DFT results

* MgO(100) after 0.7 per nm² O-to-2 F replacements on the bare surface, recoil ejection of F from the surface, kick along the outward normal to the F atom, which has 2 F-Mg bonds to the surface and is outermost, 1.41 nm² cell at 0 K, one trajectory after a recoil of 7.186 eV: r2SCAN molecular dynamics fluorine height increase Δh at 6.42 fs 0.54 Å, fluorine height increase Δh at 13.35 fs 1.07 Å, fluorine height increase Δh at 19.68 fs 1.52 Å, fluorine height increase Δh at 27.95 fs 2.06 Å, fluorine height increase Δh at 35.35 fs 2.50 Å